First-principles data

CH₂C(CH₂)O/Ir(111) / optB88-vdW//rev-vdW-DF2 (remark: the same calculation in rev-vdW-DF2 missed its lab check) / formation energy taking CH₄(g), H₂O(g) and H₂(g) as reference states: 2.13 eV
ZrO₂(1̄11) (monoclinic, hydroxylated, bridging OH at 4.5 nm⁻²), surface Zr atom (bonded to 6 O, and to O of the adsorbate; 1.3 Å below the adsorbate-free surface's top heavy atom) beside reacted H2O2 (split into HO2 (on Zr) and H (on O)), adsorption density 0.75 nm⁻² / PBEsol ΔSCF on r²SCAN+rVV10 geometries (remark: its lab check passed, but had no case like this; other products may be lower; less sure for a transition metal in a compound) / Zr 3d5/2 relative binding energy (substrate line set to zero): 0.41 eV
non-crystalline In₂O₃, In atom (bonded to 5 O; 2.54 Å from the defect) at interstitial H (charge +1; as a hydroxyl; nearest metals In at 2.5 Å, In at 2.5 Å, In at 2.7 Å, In at 2.8 Å and In at 2.9 Å) / LAK on r²SCAN geometries (remark: such values missed their lab check, which had only other elements; a learned potential made the glass) / ¹¹⁵In C_Q: -107 MHz
PtCl₂(CO) + HCl → PtHCl₃(CO) (gas phase, oxidative addition) / PBE0-D3(BJ)//ωB97X-D3(BJ) (remark: the same calculation in ωB97M-V missed its lab check on activation energies) / 298 K activation enthalpy for the singlet channel measured from the separated-reactant asymptote: 6.7 kJ mol⁻¹
Heusler Pd2HfAl [Fm-3m] / RPBE (remark: not checked against measurements; the lattice has imaginary phonons at 295 K in one or more functionals) / resistivity–mean free path product, constant-λ approximation: 11.3 ×10⁻¹⁶ Ω m²
an α-In2Se3-type monolayer of In2S3, at +4% biaxial strain, uniform polarization reversal at fixed lattice, starting with the fourfold metal below and sixfold above, s is the path length over all atoms / r²SCAN+rVV10 (remark: not checked against measurements) / electrostatic potential difference at s = 0.29 Å (top vacuum minus bottom vacuum): -1.56 V / electrostatic potential difference at s = 0.59 Å (top vacuum minus bottom vacuum): -1.47 V / electrostatic potential difference at s = 0.9 Å (top vacuum minus bottom vacuum): -1.37 V / electrostatic potential difference at s = 1.2 Å (top vacuum minus bottom vacuum): -1.23 V / electrostatic potential difference at s = 1.5 Å (top vacuum minus bottom vacuum): -1.02 V / electrostatic potential difference at s = 1.82 Å (top vacuum minus bottom vacuum): -0.75 V
As1 La5 Pb3 [P6₃/mcm], r2SCAN-relaxed structure / LAK (remark: its Fermi surface is small, so slight doping could change this greatly) / (ρ₀λ)_a, constant mean free path: 318 ×10⁻¹⁶ Ω m² / c-axis ρ₀λ figure of merit in the constant-mean-free-path approximation: 229 ×10⁻¹⁶ Ω m² / resistivity-mean free path product ρλ in the constant-λ approximation (from the orientationally averaged conductivity): 282 ×10⁻¹⁶ Ω m²
gallium-doped ZrO₂ in the polar Pca2_1 phase, Ga on 6.25% of cation sites with compensating V_O on 1.56% of O sites, (001) film, +3% epitaxial strain, one Zr₃₀Ga₂O₆₃ SQS supercell / r²SCAN+rVV10 (remark: the polar phase is strongly distorted) / average QTAIM atomic charge of Ga: 1.99 e / average QTAIM atomic charge of Zr: 2.69 e / average QTAIM atomic charge of O: -1.34 e
OH-terminated α-cristobalite SiO₂(101) bearing 4.9 single Si–OH groups per square nanometer, surface O atom (bonded to Si, and to Mo of the adsorbate; 0.3 Å below the adsorbate-free surface's top heavy atom) beside the adsorbed product of the step O-MoCl4* + AlMe3 → O-MoMeCl3* + AlMe2Cl (earlier: MoCl5 binds at O-H and loses Cl as HCl), adsorption density 0.61 nm⁻² / r²SCAN ΔSCF on r²SCAN+rVV10 geometries (remark: its lab check passed, but had no case like this; the product may have lower forms) / O 1s core ionization energy (relative to the vacuum level of the surface with no adsorbate, calibrated using one experimental peak): 538.40 eV / O 1s relative binding energy (substrate line set to zero): 0.42 eV / O 1s XPS shift due to initial-state effects, measured from the substrate's own peak: 1.64 eV / final-state term of ΔE_B(O 1s) relative to the substrate peak: -1.22 eV
tetragonal (P42/nmc) Hf0.5Zr0.5O2 with Ta on 6.25% of the cation sites and N on 3.12% of the anion sites, stress-free, one quasi-random Hf15Zr15Ta2O62N2 cell / DFT-r2SCAN (remark: not checked against measurements; the tetragonal cell has distorted in this method) / pseudocubic lattice parameter, shortest axis: 5.073 Å / intermediate pseudocubic lattice parameter: 5.100 Å / longest pseudocubic lattice constant: 5.239 Å
a 4-atom In cluster on bare GaN(10-10), lowest form found, unreacted with the surface / r²SCAN+rVV10 (remark: this method missed its lab check) / cluster binding energy per atom vs. separated adatoms on the surface (positive = bound): 0.36 eV / dissociation energy for loss of one atom as an isolated adatom: 0.69 eV / cluster binding energy per atom with respect to atoms in vacuum (> 0 if bound): 2.68 eV / reaction energy for dissociation into adsorbed fragments of 2 and 2 atoms: 1.10 eV
gas-phase dissociative electron attachment e⁻ + Mo(MeCp)(CO)2(NO) → Mo(MeCp)(CO)2 + NO⁻ / ωB97M-V//ωB97X-D3(BJ) (remark: not checked against measurements) / thermochemical onset at 0 K: 2.98 eV
SOCl₂ on clean Ru(0001), coverage 0.99 per nm², reacted: split into SO (on Ru) and 2 × Cl (on Ru), 2 S-Cl bonds opened / r²SCAN+rVV10 (remark: this method missed its lab check) / energy of reactive adsorption from the gas phase, negative for exothermic adsorption: -7.19 eV
a Si dangling bond (backed by three C) near the interface of Al2O3 on 4H-SiC(0001), 0.8 Å into the 4H-SiC from interface 1, the Si face, (0001), of 4H-SiC against Al2O3, total charge 0, reaction: Si• + H2O → Si-OH + H / DFT-r2SCAN (remark: one path at one site in one model; an end point may not be fully relaxed; the path dips below its end; not checked against measurements) / reaction energy: -0.49 eV
bare TiN(100) against amorphous SiO₂ terminated by 4.1 OH per nm², initial uptake of MoCl5 after the inhibitor 1-hexyne (100 Pa; a layer with a one-molecule gap in each cell wherever it stays), precursor pressure at the surface 10 Pa / transition-state theory on rev-vdW-DF2//r²SCAN+rVV10 (no better than guessing on published processes) (remark: this method missed its lab check on sticking probabilities; first steps on ideal surfaces, not a film's selectivity; one patch of a glass that a learned potential made; the slab has a lower form; this approach missed its lab check on selectivity; uptake on SiO2 may be too low; uptake on TiN(100) is rough) / log10 of the uptake rate on TiN(100) over that on SiO₂ at 250 °C: 1.8 / log10 of the uptake rate on TiN(100) over that on SiO₂ at 400 °C: 2.5 / log10 of the uptake rate on TiN(100) over that on SiO₂ at 550 °C: 2.8
gas-phase electron-impact dissociative ionization e + TaCl(OH) → Ta(OH)⁺ + Cl + 2e / PBE0-D3(BJ)//ωB97X-D3(BJ) (remark: not checked against measurements; a ground state's spin is unsure) / thermochemical onset at 0 K: 11.99 eV
gas-phase electron-impact dissociative ionization e + ZnHI → ZnH⁺ + I + 2e / r²SCAN-D4//ωB97X-D3(BJ) (remark: not checked against measurements) / thermochemical onset at 0 K: 11.50 eV
CH₃CH₂CH₂C_ads → CH₃CH₂CHC_ads + H_ads on silicon-terminated CoSi₂(111) / harmonic transition-state theory on RPBE//rev-vdW-DF2 / lg(k_fwd/s⁻¹) at 200 °C: 6.0 / lg(k_fwd/s⁻¹) at 300 °C: 7.3 / lg(k_fwd/s⁻¹) at 400 °C: 8.2 / log10 of the backward rate constant in site⁻¹ s⁻¹ at 300 °C and unit coverages: 5.4
a-WO₃ with 4.1 OH/nm² (W native oxide model), reaction Ru(dmpd)2 → C14H21Ru* + H* (by C-H scission; Ru(dmpd)2 = bis(2,4-dimethylpentadienyl)ruthenium), simulation cell cross-section 1.46 nm² / optB88-vdW//r²SCAN+rVV10 (remark: not checked against measurements; one patch of a glass that a learned potential made) / adsorbed-product state energy with respect to the isolated reactants (with annealing of the surface): 0.33 eV
aluminium nitride, B interstitial defect, 1E20 defects/cc, defect charge +1, free-carrier scattering off / HSE06 (partly with r²SCAN force constants) + T-matrix and Boltzmann transport (remark: the same calculation in r2SCAN missed its lab check on dopants that give free carriers; the defect's scattering is probably a little low) / avg. phonon-defect relaxation rate 1/τ_def (f = 2 THz): 0.60 ns⁻¹ / avg. phonon-defect relaxation rate 1/τ_def (f = 3 THz): 4.1 ns⁻¹ / avg. phonon-defect relaxation rate 1/τ_def (f = 4 THz): 23 ns⁻¹ / avg. phonon-defect relaxation rate 1/τ_def (f = 6 THz): 240 ns⁻¹ / avg. phonon-defect relaxation rate 1/τ_def (f = 8 THz): 130 ns⁻¹ / avg. phonon-defect relaxation rate 1/τ_def (f = 12 THz): 130 ns⁻¹
gas-phase dissociation RhCp(CO)(CNMe)⁺ → RhCp(CNMe) + CO⁺, CNMe: methyl isocyanide / ωB97M-V//ωB97X-D3(BJ) (remark: not checked against measurements; a ground state's spin is unsure) / dissociation energy D_0: 10.00 eV
zinc blende GaN co-doped with 16.7% Ca and 16.7% Ti on the cation sites, fully relaxed, single Ga₃₂Ca₈Ti₈N₄₈ SQS / r²SCAN+rVV10 (remark: not checked against measurements) / ΔE relative to wurtzite: 44.7 meV per formula unit
N dopant at the O site of amorphous In-Ga-O with cation ratio In:Ga = 1:2, charge 0, bonds r(Ga–N) = 1.96 Å and 1.97 Å, r(In–N) = 2.19 Å / DFT-r2SCAN (remark: a learned potential made the glass) / net charge on that N (Bader partitioning): -1.16 e
Si(100)-(2×1), with one H on each dimer atom, etch step (*Si)2(*SiH)Si(OCH3) + HF(g) → (*Si)2SiF(OCH3) + *SiH2 (HF breaking the Si-Si dimer bond), 1.18 nm² cell / r²SCAN+rVV10 / change in outward dipole moment per cell from the initial surface to the transition state: 0.00 e Å / q_Hirshfeld(reacting F, TS): -0.15 e / q_Hirshfeld(reacting H, TS): 0.04 e / change in outward dipole moment per cell from the initial surface to the adsorbed products: 0.04 e Å